First-principles data

When an O atom (bonded to 1 In and 2 Ga; 3.68 Å from the defect) at an O vacancy holding one H (charge -1; as H on metal; the missing O was bonded to 3 In; nearest metals In at 1.6 Å, In at 1.9 Å, In at 2.1 Å, Zn at 3.0 Å and Zn at 3.3 Å) in amorphous InGaZnO4 of low density (4.75 g/cm³) is calculated with HSE06 on r2SCAN geometries (remark: such values missed their lab check; a learned potential made the glass; it may ionize in a larger cell; metals trap two of the electrons, and in HSE06 such forms are almost never as stable as charge +1), the quadrupole coupling C_Q of ¹⁷O is 5.51 MHz.